BaRuRhGe2 (I-4m2) by r²SCAN → Ba 5p orbital occupancy per atom 6.0, occupied Ba 5p band center relative to the Fermi level -13.38 eV, Ru 4d orbital occupancy per atom 7.6, occupied Ru 4d band center relative to the Fermi level -2.12 eV, Rh 4d orbital occupancy per atom 8.4, occupied Rh 4d band center relative to the Fermi level -2.66 eV